MACE-MPA-0 (machine-learned potential) run on La4Zr2SiO12 (R-3) (remark: doubtful: the cell and its end members may not have kept one structure) finished: energy of mixing from La4Zr3O12 and La4Si3O12 in the R-3 structure = 17.90 meV/atom